DFT results

compound & space group & system & measured & theory & result \\
\hline
La2MnPt3As4 & P-4m2 & spins ferromagnetic & - & DFT-r2SCAN & lattice parameter along the a axis 4.448 Å; c lattice constant 10.06 Å; ρ 10.15 g cm⁻³; mean distance to the closest neighbouring atom 2.687 Å \\
Fe3Al5 & P4/mmm & - & - & DFT-PBEsol & lattice parameter along the a axis 2.944 Å; c lattice constant 11.38 Å; ρ 5.092 g cm⁻³; mean distance to the closest neighbouring atom 2.446 Å \\
Ba2Pt4GeSb3 & P-4m2 & +0.8% biaxial strain in the (110) plane & - & DFT-r2SCAN & lattice parameter along the a axis 4.708 Å; c lattice constant 10.65 Å; ρ 10.50 g cm⁻³; mean distance to the closest neighbouring atom 2.852 Å; d_min(Pt–first shell) 2.650 Å; longest Pt bond length in the first coordination shell 2.766 Å \\
Ca3Ga3Si2SbO14 & P321 & +3% biaxial strain in the (0001) plane & - & DFT-HSE06 & lattice parameter along the a axis 8.374 Å; c lattice constant 4.889 Å; ρ 4.091 g cm⁻³; mean distance to the closest neighbouring atom 1.827 Å; d_min(Ga–first shell) 1.836 Å; longest Ga bond length in the first coordination shell 1.870 Å \\
ordered Hf0.8Ti0.2SeTe & P3m1 & +1.5% uniaxial strain along [1-100] & - & r2SCAN+rVV10 & lattice parameter along the a axis 3.857 Å; c lattice constant 32.43 Å; ρ 7.197 g cm⁻³; mean distance to the closest neighbouring atom 2.730 Å; d_min(Se–first shell) 2.568 Å; longest Se bond length in the first coordination shell 2.698 Å \\
Ti2CuAl2 & R3m & - & - & DFT-r2SCAN & lattice parameter along the a axis 2.876 Å; c lattice constant 32.95 Å; ρ 4.503 g cm⁻³; mean distance to the closest neighbouring atom 2.698 Å; d_min(Al–first shell) 2.574 Å; longest Al bond length in the first coordination shell 2.876 Å \\
Cu2Sn2Te3 & P21/c & at 2 GPa & - & DFT-PBEsol & lattice parameter along the a axis 6.481 Å; cell parameter along the b axis 8.682 Å; c lattice constant 6.903 Å; ρ 7.652 g cm⁻³; mean distance to the closest neighbouring atom 2.682 Å; d_min(Cu–first shell) 2.611 Å \\
ordered Mg0.5Cd0.5Se0.25Te0.75 & Amm2 & - & - & DFT-r2SCAN & lattice parameter along the a axis 4.523 Å; cell parameter along the b axis 9.061 Å; c lattice constant 12.73 Å; ρ 4.678 g cm⁻³; mean distance to the closest neighbouring atom 2.713 Å \\
Ti2ZrRuN4 & P-6m2 & - & - & DFT-r2SCAN & lattice parameter along the a axis 2.983 Å; c lattice constant 10.89 Å; ρ 6.806 g cm⁻³; mean distance to the closest neighbouring atom 2.143 Å; d_min(Ru–first shell) 2.289 Å; longest Ru bond length in the first coordination shell 2.289 Å \\
W & Pm-3n & -2% uniaxial strain along [111] & unstrained W (A15, Pm-3n): density = 18.97 g/cm³ (293 K, X-ray); unstrained W (β-W (A15), Pm-3n): a = 5.048 Å (298 K, average of several determinations, X-ray diffraction) & DFT-r2SCAN & lattice parameter along the a axis 5.051 Å; ρ 18.96 g cm⁻³; mean distance to the closest neighbouring atom 2.594 Å; d_min(W–first shell) 2.526 Å; longest W bond length in the first coordination shell 3.114 Å; avg. transverse strain εT 0.723 % \\
IrSiP & Pmn21 & +0.75% biaxial strain in the (010) plane & - & DFT-r2SCAN & lattice parameter along the a axis 2.889 Å; cell parameter along the b axis 5.263 Å; c lattice constant 6.062 Å; ρ 9.054 g cm⁻³; mean distance to the closest neighbouring atom 2.325 Å; d_min(Si–first shell) 2.300 Å \\
In2ZrBr2I4 & C2/m & - & - & DFT-HSE06 & lattice parameter along the a axis 13.64 Å; cell parameter along the b axis 8.164 Å; c lattice constant 8.157 Å; ρ 4.501 g cm⁻³; mean distance to the closest neighbouring atom 2.906 Å; conventional-cell β 126.6 degrees \\